Simulation summary

Task: estimate the r2SCAN meta-GGA result for a neutral vacant Al site in AlGa3N4 (space group P3m1, #156) (32-atom cell).
Answer: average displacement of first-nearest-neighbor atoms away from the defect site 0.236 Å and largest host-atom relaxation distance 0.259 Å

Task: estimate the DFT (PBE) result for the (100) tetragonal diiron arsenide surface (3.7 Å film).
Answer: electron work function 4.46 eV

Task: estimate the rev-vdW-DF2 result for a neutral vacant Te site (site 6 of 6) in WMoSeTe3 (space group Cm, #8) (24-atom cell).
Answer: average displacement of first-nearest-neighbor atoms away from the defect site -0.062 Å and largest host-atom relaxation distance 0.091 Å

Task: estimate the DFT (PBEsol) result for SnPbSi4C2Ge4 (space group Cm, #8).
Answer: formation energy 0.42 eV/atom